{"compound": "Zr3Se4Te2", "space_group": "P3m1", "system": "neutral F interstitial, 36-atom cell", "method": "rVV10", "near-Fermi-level density of states (DOS, window half-width ≈ 0.4 eV) [states/eV per atom]": 0.224}
{"compound": "tetragonal Li2Cu2SeTe", "space_group": "P4mm, #99", "system": "bromine incorporated on the tellurium sublattice, substituted fraction x = 1/4", "method": "DFT (PBEsol)", "ΔE_sub [eV]": 0.27}
{"compound": "orthorhombic Ga2NAs", "space_group": "Pmc21, #26", "method": "RPBE", "near-Fermi-level density of states (DOS, window half-width ≈ 0.4 eV) [states/eV per atom]": 0.053}
{"compound": "orthorhombic tantalum vanadium carbide Ta3V2C5", "space_group": "Immm, #71", "system": "(0 0 1) surface plane, film 23.0 angstroms in thickness", "method": "DFT (PBE)", "work function [eV]": 4.20}
{"compound": "orthorhombic ordered Ge0.5Si0.5O2", "space_group": "Pmn21, #31", "method": "DFT (PBE)", "computed Eg [eV]": 2.92}
{"compound": "rhombohedral ordered Hf0.2Zr0.8Se2", "space_group": "R-3m, #166", "system": "(10-11) surface plane, film 8.5 angstroms in thickness", "method": "DFT (PBEsol)", "IP [eV]": 5.53}
{"compound": "Cd3HgZnSe5", "space_group": "Cm", "system": "neutral Se vacancy (site 6 of 6), 40-atom cell", "method": "DFT (r2SCAN)", "computed maximum gap around the Fermi energy [eV]": 1.323, "computed E_LUMO − E_HOMO [eV]": 1.323}
{"compound": "monoclinic Bi3SbSe3Te3", "space_group": "Pm, #6", "method": "DFT-LDA", "computed Eg [eV]": 0.00}
{"compound": "Sc2InN3", "space_group": "P21/m", "method": "PET-OMat-S (machine-learned potential)", "mean atomic volume [A^3/atom]": 12.0}
{"compound": "Hf2ZrTa3N6", "space_group": "P3m1", "system": "P substituting for N (site 6 of 6), 1 in 24", "method": "DFT (r2SCAN)", "unit cell dimension a [angstrom]": 3.064, "c-axis length [angstrom]": 16.77, "average distance from the impurity site to the 6 nearest atoms [angstrom]": 2.373, "per-atom volume change ΔV/V0 [%]": 2.168}
{"compound": "rhombohedral SnSb2Se2Te2", "space_group": "R3m, #160", "system": "two-dimensional crystal, number of layers: 2", "method": "r2SCAN+rVV10", "remark": "doubtful", "work function [eV]": 4.19}
{"compound": "orthorhombic titanium molybdenum nitride Ti3MoN2", "space_group": "Imm2, #44", "method": "MACE-MPA-0 (machine-learned potential)", "modulus of rigidity (Hill average) [GPa]": 91.10, "aggregate Young's modulus Y (VRH) [GPa]": 233.4, "νH": 0.281, "vL (polycrystal) [km s⁻¹]": 7.118, "polycrystalline transverse sound velocity [km s⁻¹]": 3.928, "Debye temperature ΘD from the average sound velocity [K]": 560.9}